Computed values

1. reaction Ru(dmpd)2(g) + 3/2 CH3OH(g) → Ru(s) + 7 C2H4(g) + 3/2 CO(g), dmpd: 2,4-dimethylpentadienyl: ωB97M-V with measured sublimation enthalpies (remark: this method missed its lab check) reaction enthalpy at 298 K 3.40 eV